Computed values

Task: estimate the r2SCAN result for monoclinic Sr₂BiCmO₆ (P2₁/c).
Answer: CBM effective mass 0.52 m_e